Simulation summary

| formula | system | functional | remark | result |
|---|---|---|---|---|
| (101) face of alpha-cristobalite SiO2 carrying 4.9 hydroxyls per square nanometre as single silanols | N atom (in C4H12NSi; bonded to H, C and Si; accepting an H bond from O, donating an H bond to O) of the adsorbed product of the step O-H* + SiH2(NHtBu)2 → O-SiH2(NHtBu)* + tBuNH2, adsorbed at a surface density of 0.61 × 10¹⁴ per cm² | r2SCAN on r2SCAN+rVV10 geometries | the product may have lower forms | ground-state Bader charge of N -1.58 e; Bader charge of N with the core hole (hole charge included) -1.36 e; Bader electron gain ΔN of the adsorbate in response to core ionization (overestimates the transferred charge) 0.14 |
| a-InGaZnO4 model prepared by cooling at 270 K/ps | O atom (bonded to 2 In and 2 Zn; 2.78 Å from the defect) at an O vacancy (charge +2; the missing O was bonded to 1 In, 1 Ga and 2 Zn; nearest metals In at 2.4 Å, Zn at 2.4 Å, Ga at 2.6 Å, Zn at 3.0 Å and Zn at 3.2 Å) | DFT (r2SCAN) | not checked against measurements; a learned potential made the glass; without the cell's charged background, about 0.2 eV higher per unit of positive charge; with the core hole its sign may differ | ΔEB(O 1s, initial state) with respect to the pristine-film O average 0.06 eV; O 1s binding energy shift in the initial-state approximation, relative to the same atom without the defect 0.29 eV |